DFT results

As substituting for Ga near the interface of HfO<sub>2</sub> on GaAs(110), depth 4.9 Å in GaAs from interface 2, the lower (110) GaAs face in contact with HfO<sub>2</sub>, bonded to 4 As by TASK (remark: one site in one model; a metastable level in HSE06; the same calculation in HSE06 missed its lab check) -> thermodynamic charge transition level ε(0/-1) referenced to the GaAs valence band maximum 1.44 eV, thermodynamic charge transition level ε(-1/-2) referenced to the GaAs valence band maximum 0.91 eV
V_O near the Al<sub>2</sub>O<sub>3</sub>/GaAs(001) interface (As-terminated GaAs), d = 4.0 Å from interface 1 (upper As-terminated GaAs(001)/a-Al<sub>2</sub>O<sub>3</sub> interface) into amorphous Al<sub>2</sub>O<sub>3</sub>, coordinated by 3 Al by HSE06 (remark: one site in one model; one charge is only metastable; not converged with the cell's size; this method missed its lab check) -> thermodynamic charge transition level ε(+1/0) referenced to the GaAs valence band maximum -0.35 eV, CTL (+1/0) depth below the GaAs CBM 1.60 eV, +1/0 trap level above the valence band edge of amorphous Al<sub>2</sub>O<sub>3</sub> 3.57 eV, depth of the (+1/0) defect level below the conduction band edge of amorphous Al<sub>2</sub>O<sub>3</sub> 1.87 eV